DFT results

Crystal; System; Method; Remark; Result
bare RuAl(110); "surface Ru atom (bonded to H, 6 Al and 4 Ru, and to C and Ru of the adsorbate; 0.2 Å above the adsorbate-free surface's top heavy atom) beside intact adsorbed (2,4-dimethylpentadienyl)(ethylcyclopentadienyl)ruthenium, coverage 1.00 per nm²"; r2SCAN ΔSCF on r2SCAN+rVV10 geometries; "its lab check passed, but had no case like this; partly dissociated, with a bond stretched by over 18%; its calibration, in a metal, may not carry over"; core-level Ru 3d5/2 binding energy (from the Fermi level, calibrated to one measured line) 279.14 eV
Ru(0001) fully covered with fcc-site H; "surface Ru atom (bonded to 2 H and 9 Ru, and to N of the adsorbate; 0.1 Å above the adsorbate-free surface's top heavy atom; one of 2 alike) beside intact adsorbed Al(NMe2)3, surface coverage 0.99 nm⁻²"; RPBE ΔSCF on r2SCAN+rVV10 geometries; "its lab check passed, but had no case like this; a bond of the surface opens"; "core-level Ru 3d5/2 binding energy (from the Fermi level, calibrated to one measured line) 279.89 eV; core-level Ru 3d5/2 binding-energy shift (relative to the substrate's own line) -0.10 eV"
adsorbate-free Ir (111) facet; "Ru atom (in O3Ru; bonded to 3 O, and to Ir of the surface) of the adsorbed product of the step RuO4 → RuO3* + O*, surface coverage 0.98 nm⁻²"; RPBE ΔSCF on r2SCAN+rVV10 geometries; "its lab check passed, but had no case like this; its calibration, in a metal, may not carry over; the product may have lower forms; less sure for a transition metal in a compound"; core-level Ru 3d5/2 binding energy (from the Fermi level, calibrated to one measured line) 281.78 eV